## NbWS₄ [Pm, monoclinic], two-dimensional (2D) nanosheet, 1 layer
r²SCAN results
calculated band gap: 0.00 eV